DFT results

crystal	space group	theory	remark	excess enthalpy over a mechanical mixture of I4/m Sr2PbTiO6 and I4/m Ca2PbTiO6 [meV/atom]
SrCa3Pb2Ti2O12	P-4	PBEsol	doubtful: the cell and its end members may not have kept one structure	1.870
SrCaPbTiO6	I-4	HSE06	doubtful: it includes the strain energy of another functional's geometry	-0.096